{"compound": "V(OH)F", "space_group": "Cc", "method": "r²SCAN", "magnetic moment [Bohr magnetons per atom]": 0.00}
{"compound": "BaCl3Cs", "space_group": "I4/mcm", "method": "r²SCAN+rVV10", "magnetic moment [Bohr magnetons per atom]": 0.00}
{"compound": "GdInMg", "space_group": "P6_3/mmc", "method": "r²SCAN", "remark": "the magnetic order is undecided", "magnetic moment [Bohr magnetons per atom]": 2.55}
{"compound": "P2PtSi4", "space_group": "Cm", "method": "HSE", "magnetic moment [Bohr magnetons per atom]": 0.00}